Compound, Space group, Method, Result
Rb2LiAg3F12, R-3, HSE06, calculated smallest direct gap 3.71 eV; calculated Eg (with SOC) 3.65 eV
Cs₂Li₂CeSe₄, C2/m, HSE06, calculated smallest direct gap 1.99 eV; calculated Eg (with SOC) 1.58 eV; calculated lowest direct bandgap including spin-orbit interaction 1.81 eV